Formula & Theory & Remark & Result \\
\hline
LaOCl(001) with an Os(0001) overlayer & r2SCAN+rVV10 & this method failed a lab check: a work of adhesion's change between two substrates & W_sep 0.610 J m-2; metal–substrate work of adhesion Wa (not exceeding 2σ_metal) 0.614 J m-2; wetting angle θ 146 ° \\
Fm-3m Al(100) on Pnma IrSi(011) & r2SCAN+rVV10 & - & W_sep 2.70 J m-2; shortest film–substrate distance 2.40 Å; contact potential difference Φ(Al) − Φ(IrSi) -0.605 eV \\
P63/mmc Nb2AlC(0001) on P63/mmc Cr2AlC(0001) & r2SCAN+rVV10 & - & W_sep 5.38 J m-2; shortest film–substrate distance 2.48 Å; contact potential difference Φ(Nb2AlC) − Φ(Cr2AlC) 0.00227 eV \\
La2O3(01-11) [P-3m1]/AlN(11-20) [P63mc] interface & r2SCAN+rVV10 & - & W_sep 2.39 J m-2; shortest film–substrate distance 1.83 Å; interface dipole barrier -1.78 eV \\
LaTe(100) [Fm-3m]/TaN(100) [Fm-3m] interface, fit 2 & r2SCAN+rVV10 & - & W_sep 1.18 J m-2; shortest film–substrate distance 2.55 Å; contact potential difference Φ(LaTe) − Φ(TaN) -0.373 eV \\
AgCl(110) [Fm-3m]/CuGaS2(110) [I-42d] interface & r2SCAN+rVV10 & - & W_sep 0.958 J m-2; shortest film–substrate distance 2.33 Å; interface dipole barrier -0.411 eV \\
GaN(110) [F-43m]/RuSi(110) [P213] interface & r2SCAN+rVV10 & - & W_sep 2.77 J m-2; shortest film–substrate distance 1.73 Å; interface dipole barrier -1.25 eV \\
P2/c MgWO4(110) on F-43m InP(110) & r2SCAN+rVV10 & - & W_sep 0.457 J m-2; shortest film–substrate distance 2.15 Å; interface dipole barrier -0.267 eV \\